Simulation summary

According to GGA-PBE, Li2BiNbO6 (space group R-3) (-0.5% equibiaxial strain in (0001)) has a CBM effective mass of 0.73 m0.